[r²SCAN+rVV10, against HSE06's band edges] rhombohedral PbPtF6 [R-3, rhombohedral], hydrogen interstitial (H_{i}): depth of the donor charge transition level from the CBM = 1.56 eV, defect acceptor level above the valence band edge = 2.63 eV, deepest defect energy level (above the VBM or below the CBM, whichever is closer) = 1.56 eV
[r²SCAN] orthorhombic TaFeSi2 [Pbam, orthorhombic]: shear modulus G = 134 GPa, elastic modulus = 327 GPa
[r²SCAN] tetragonal BaAc4P4S [I4/m, tetragonal]: bulk modulus B = 63 GPa
[r²SCAN+rVV10] monoclinic AlTeBr7 [Pc, monoclinic]: formation enthalpy = -0.8 eV atom⁻¹
[derived from a search for surface states (r²SCAN)] chalcopyrite Ga0.5Al0.5As (remark: may differ on a face or cut of like energy): surface band gap as a percentage of the bulk gap at the semi-local level = 73 %
[r²SCAN] orthorhombic Ta4PtZn2 [Cmmm, orthorhombic]: calculated E_gap = 0.0 eV
[r²SCAN] alpha-TeO2 [P41212, tetragonal]: ρ_calc = 5.87 g cm⁻³, E_hull (compound itself excluded from the hull) = -63 meV/atom, cohesive energy per atom = 3.71 eV atom⁻¹ [experiment: density = 5.99 g/cm³ (tetragonal, 298 K, X-ray density), cohesive energy = 3.57 eV per atom (heats of formation)]
[r²SCAN] monoclinic CoPt [C2/m, monoclinic]: highest magnetic moment on any atom = 2.17 Bohr magnetons, magnetic polarization J = 1.04 T, absolute spin polarisation at the Fermi level = 58 %, energy of the lowest non-ferromagnetic order relative to the ferromagnetic state = 31 meV per magnetic atom [experiment: CoPt (CuAuI type, P4/mmm): ordered moment = 1.6 μB (for Co, ordered); CoPt (L1_0, P4/mmm): saturation magnetisation = 1.01 T (298 K)]
[r²SCAN] monoclinic Ca3Nb4O12Cl2 [C2/c, monoclinic]: ρ_calc = 4.34 g cm⁻³, E_hull (compound itself excluded from the hull) = 17 meV/atom, cohesive energy per atom = 6.32 eV atom⁻¹
[GGA-PBEsol] monoclinic Mg2MnTiN4 [P2/m, monoclinic], (10-1) surface plane: γ_surf = 1.2 J m-2
[r²SCAN] trigonal Ba2GaNbO6 [P-3m1, trigonal]: atomic volume = 14 Å^3/atom
[r²SCAN+rVV10] triclinic Hg2Mo3I5Br3 [P-1, triclinic]: ρ_calc = 6.31 g cm⁻³, E_hull (compound itself excluded from the hull) = 57 meV/atom, cohesive energy per atom = 2.86 eV atom⁻¹
[r²SCAN] tetragonal Li4CaIn2GeTe4S4 [P-42m, tetragonal]: ρ_calc = 3.83 g cm⁻³, E_hull (compound itself excluded from the hull) = 68 meV/atom, cohesive energy per atom = 3.40 eV atom⁻¹
[r²SCAN] monoclinic Mg2Au3TaO6 [C2/m, monoclinic], (010) surface plane: γ_surf = 0.9 J m-2
[r²SCAN] SrLa3Al4O12 [P4/mmm]: formation enthalpy = -3.4 eV atom⁻¹
[r²SCAN+U] orthorhombic Cr5O12 [Pbcn, orthorhombic]: formation enthalpy = -1.8 eV atom⁻¹ [experiment: formation enthalpy = -2935.1 kJ/mol (298 K)]